Simulation summary

PBEsol predicts that the band of the Si-O stretch of O bonded to Ge and Si (mixed with the Ge-O stretch of O bonded to Ge and Si; one mode per cell) at the reacting site after the step Ge-O-H* + Hf(NMe2)4 → Ge-O-Hf(NMe2)3* + HNMe2 (earlier: GeCl4 binds at O-H and loses Cl as HCl, then H2O replaces the grafted group's Cl with OH, releasing HCl (three times)) on α-cristobalite SiO2(101) with 4.9 single silanols per nm² (1.6 nm² cell) (remark: not checked against measurements; the product may have lower forms) has an I$_{IR}$ per cell (E ⊥ surface) of 160 km/mol.
rev-vdW-DF2 gives the band of the symmetric Si-Cl stretch of Cl bonded to Si (mixed with the Si-Si stretch of Si bonded to three Cl and Si; the higher in wavenumber of 2 such; one mode per cell) at the reacting site after the step SiCl4(g) → SiCl3* + Cl* (at two bonded surface atoms (bare Si and bare Si)) on otherwise H-covered Si(110) (1.3 nm² cell) (remark: not checked against measurements; the product may have lower forms) an I$_{IR}$ per cell (E ⊥ surface) of 41 km/mol.
rev-vdW-DF2 predicts that the band of the antisymmetric N-H stretch of NH2 bonded to Hf (the higher in wavenumber of 2 such; one mode per cell) at the reacting site before the step N-HfCl(NH2)2* + NH3 → N-Hf(NH2)3* + HCl (earlier: HfCl4 binds at N-H and loses Cl as HCl, then NH3 replaces the grafted group's Cl with NH2, releasing HCl (twice)) on β-Si$_3$N$_4$(0001) (NH$_2$: 6.0 nm⁻², NH: 6.0 nm⁻²) (1.5 nm² per periodic cell) (remark: not checked against measurements) has an I$_{IR}$ per cell (E ⊥ surface) of 0.7 km/mol.
PBEsol gives the band of the O-H stretch of hydrogen-bonded OH bonded to Ga (one mode per cell) at the reacting site after the step O-H* + Si(OEt)4 → O-Si(OEt)3* + EtOH on amorphous InGaZnO4 with 6.9 OH per nm² (1.2 nm² cell) (remark: not checked against measurements; one small patch, and a learned potential made the glass; the product may have lower forms; rough, from few k-points) an integrated IR absorption intensity per cell, summed over both in-plane polarisations of 910 km/mol.
PBEsol gives the band of the bend of OH bonded to two Hf (the 2nd highest in wavenumber of 5 such; one mode per cell) at the reacting site after the step O-H* + TiCl4 → O-TiCl3* + HCl on hydroxylated monoclinic HfO2(-111), with 2.3 terminal OH and 2.3 bridging OH per nm² (1.3 nm² cell) (remark: not checked against measurements; the product may have lower forms) an I$_{IR}$ per cell (E ⊥ surface) of 1.0 km/mol.